First-principles data

crystal	space group	case	functional	result
MgGaAlSe2Te2	P1	-	PBEsol	ΔEf -0.7 eV atom⁻¹
Hf4ZrC2N3	I4mm	(110) surface, film 9.1 angstroms in thickness	HSE06	electron work function 2.4 eV
Sc4InAl	-	thin (11-20)-oriented layer, ≈7 Å thick, Al → Ga substitution at the outermost Al sites	r2SCAN	electron work function 3.8 eV
Zn6S5Se	C2	(100) surface, 17.2 Å film	TM	VBM depth below vacuum 6.0 eV